First-principles data

| formula | symmetry | system | theory | average surface stress (fxx + fyy)/2 (positive in tension) [N/m] |
|---|---|---|---|---|
| scandium iridium germanide ScIrGe | Pnma | (001) slab, outermost layer Sc, subsurface Ge | r2SCAN | 1.4 |
| MgTiCo₄ intermetallic | F4̄3m | (110) slab, outermost layer a half layer of Co, subsurface MgTiCo₂ | r2SCAN | 1.6 |
| HoPd2Sn | Fm-3m | (111) surface, ending in half a plane of Ho over Pd | r2SCAN | 2.4 |
| YNi4In | F-43m | (110) surface, ending in half a plane of Ni over YNi2In | r2SCAN | 1.9 |